Simulation summary

Mn diffusion along the coincidence interface of Cu(111) with Al-terminated wurtzite AlN(0001), matched at 13:9 surface cells, rotated by 13.9°, AlN strained by -2.2% and -2.2% | r2SCAN meta-GGA (remark: this method missed its lab check; an idealized interface) | activation energy for migration of the Mn–vacancy pair on Cu sites along [-101] 0.83 eV | activation energy for migration of the Mn–vacancy pair on Cu sites along [1-21] 0.83 eV